DFT results

We ran PBE0-D3(BJ)//ωB97X-D3(BJ) on the vapor-phase silylation Ir(acac)(1,5-cod) + SiH2Cl2 → Ir(SiHCl2)(1,5-cod) + Hacac (Hacac: acetylacetone (enol), acac: acetylacetonate, cod: 1,5-cyclooctadiene) (remark: not checked against measurements; an atom bridges the metal and another atom in the product) and found that its heat of reaction ΔH at 298 K is 88.2 kJ/mol.
When Cl migration by the interstitial mechanism in CoSi [P213] is calculated with PBEsol on rescaled r²SCAN geometries (remark: not checked against measurements; the small cell strains the interstitial, raising its energy; the small cell strains the saddle, raising its energy; an unconverged hop may be higher; a lower path may have been missed), the E_m (3D diffusion, without ZPE) is 0.66 eV and the 3D diffusion barrier with r2SCAN zero-point correction is 0.65 eV.
When an O atom (bonded to 3 Ga; 3.17 Å from the defect) at an O vacancy (charge +2; the missing O was bonded to 4 Ga; nearest metals Ga at 2.0 Å, Ga at 2.1 Å, Ga at 2.5 Å, Ga at 2.7 Å and Ga at 3.1 Å) in glassy Ga2O3 is calculated with HSE06 on r²SCAN geometries (remark: such values missed their lab check; a learned potential made the glass), the nuclear quadrupole coupling constant C_Q of ¹⁷O is 5.39 MHz.
When the bond scission of adsorbed SiFCH3 that gives CH3* and SiF* on the Si-terminated (110) surface of Mo5Si3 is calculated with RPBE//rev-vdW-DF2, the reaction barrier measured from the adsorbed reactant is 1.63 eV.
We ran PBE0-D3(BJ)//ωB97X-D3(BJ) on the product complex of the gas-phase ligand exchange Ir(hfac)(CO)2 + SiH3N(CH3)2 → Ir(N(CH3)2)(CO)2 + SiH3OC(CF3)(CHC(CF3)(O)) (singlet; hfac: hexafluoroacetylacetonate) (remark: not checked against measurements) and found that its enthalpy relative to the separated reactants at 298 K is -30.4 kJ/mol.
When an O atom (bonded to 2 In, 1 Ga and 1 Zn; 2.79 Å from the defect) at interstitial H (charge -1; as H on metal; nearest metals Zn at 1.8 Å, In at 1.8 Å, In at 2.7 Å, Zn at 3.3 Å and Zn at 3.3 Å) in amorphous oxide with a metal composition of In:Ga:Zn = 3:2:1 is calculated with DFT (r2SCAN) (remark: such values missed their lab check; a learned potential made the glass; usually not the lowest form at this charge), the nuclear quadrupole coupling constant C_Q of ¹⁷O is 1.48 MHz and the asymmetry parameter of the nuclear quadrupole interaction is 0.53.
We ran r²SCAN+rVV10 on interstitial Mo in Mg3CdTe4 [P-43m] (an ordered alloy) (remark: the spin is unsure; a lower state may be missing) and found that its μ_Mo in the PAW sphere at defect charge state q = +1 is 3.62 μB and its μ_Mo in the PAW sphere at defect charge state q = 0 is 3.15 μB.
When RuCl2(CO)3* → RuCl2(CO)2* + CO* on Ru(0001) precovered with 11.8 Si atoms/nm² (1.02 nm² cell) is calculated with r²SCAN+rVV10//rev-vdW-DF2 (remark: the same calculation in rev-vdW-DF2 missed its lab check on clean surfaces' barriers; the layer has a lower arrangement that the search missed; the barrier may be too high, as the path starts above the reactants' lowest state; the surface itself rearranges; the layer rearranges into a lower form than its reference), the E_a,app (from the gas-phase reactant) is -2.91 eV and the ΔΔE_TS (covered − clean, each vs. gas phase) is 2.31 eV.
When an ordered monolayer of the phosphonic acid C6H7O3P (R-PO(OH)2 → RPO3H* + H*, R = phenyl, H* on a surface anion) on bare tetragonal SrTiO3(001), TiO2-ended (4.95 molecules per nm², 3 per cell) is calculated with rev-vdW-DF2 (remark: this kind of calculation missed its lab check; not every molecule is bonded to the surface; protons moved, so the layer isn't quite the equation's product), the monolayer height, measured from the uncoated surface's highest atom to the molecules' highest atom with H omitted is 7.5 Å.
When Tc on Ge's site in rutile GeO2 [P42/mnm] (charge 0, spin 3/2, about D2h symmetry, nucleus: O with 2 Ge at 1.86 Å and 1 Tc at 1.98 Å, 1.98 Å from the atom with the most spin, mean of 2 alike) is calculated with hybrid DFT (HSE06), the a_iso(¹⁷O) is 1.83 MHz, the uniaxial hyperfine constant b of the oxygen-17 nucleus (A∥ = a + 2b) is -2.47 MHz, the quadrupolar coupling constant χ of oxygen-17 is 7.18 MHz, the nuclear quadrupole coupling asymmetry η is 0.14, the ∫(ρ↑ − ρ↓) dV over the atom's Voronoi cell is 0.072 electrons and the PAW-sphere s spin population of the atom is -0.001 electrons.
We ran rev-vdW-DF2 on the band of the Hf-N stretch of NH2 bonded to Hf (mixed with the rock of NH2 bonded to Hf; one mode per cell) at the reacting site after the step O-HfI3* + NH3 → O-HfI2(NH2)* + HI (earlier: HfI4 binds at O-H and loses I as HI) on α-cristobalite SiO2(101) slab bearing 4.9 single silanols (≡Si-OH) per square nanometer of surface (1.6 nm² cell) (remark: the product may have lower forms) and found that its mean internuclear distance r of the bonds taking part in the stretch is 2.056 Å.
We ran rev-vdW-DF2 on H loss from SiH2I2* to form SiHI2* and H* on the Si-terminated (111) facet of C54-type TiSi2 already bearing 10.3 Cl adatoms per nm² (1.36 nm² cell) (remark: this method missed its lab check on clean surfaces' barriers; the surface itself rearranges; the layer rearranges into a lower form than its reference; the layer has a lower arrangement that the search missed; counts from the reactant's rearranged layer; may include a further rebuilding of the surface; the barrier may be too low, as DFT didn't follow the whole path) and found that its reaction barrier measured from the adsorbed reactant is 1.55 eV.
We ran HSE06 on r²SCAN geometries on an O atom (bonded to 3 In; 2.35 Å from the defect) at interstitial H (charge -1; as a hydroxyl; nearest metals Zn at 2.4 Å, Zn at 2.4 Å, In at 2.6 Å, In at 2.7 Å and Ga at 3.1 Å) in amorphous oxide with a metal composition of In:Ga:Zn = 5:1:6 (remark: such values missed their lab check; a learned potential made the glass; it may ionize in a larger cell; metals trap two of the electrons, and in HSE06 such forms are almost never as stable as charge +1) and found that its nuclear quadrupole coupling constant C_Q of ¹⁷O is 4.92 MHz.
When an isolated slab with 6 metal-atom layers built from bulk ferroelectric Pca21 ZrO2 in the (001) orientation (polar axis c, 1×2 cell, with 2 × (OH⁻ added on the positive face and H⁺ added on the negative face), doped with 1 Y for Zr and 1 interstitial H per 53 Å² cell, dopants in the middle layers) is calculated with r²SCAN on r²SCAN+rVV10 geometries (remark: not checked against measurements), the Y incorporation energy (sources: bixbyite Y2O3 and H2O, sink: monoclinic ZrO2) is -0.127 eV per Y.
When the H_i–H_i center in zircon (ZrSiO4) (charge +1, spin 1/2, about C1 symmetry, nucleus: O with 1 Si at 1.61 Å and 2 Zr at 2.16 to 2.21 Å, 2.16 Å from the atom with the most spin) is calculated with DD-PBE0 on HSE06 geometries (remark: this charge is never the stable one; the sign means little, as η is near 1), the quadrupolar coupling constant χ of oxygen-17 is -2.78 MHz.
We ran ωB97M-V/SMD//B3LYP-D4 with no outer waters on aqueous [Ce(C8H4O4)(H2O)8]⁺ (tricapped trigonal prismatic, doublet, ligand bound by 1 carboxyl O; ligand, in any protonation state: phthalate) and found that its ligand carboxyl O–Ce Wiberg bond order is 0.43, its smallest Ce–O(water) Wiberg bond index (WBI) is 0.25 and its largest Wiberg index between cerium and any aqua ligand is 0.31.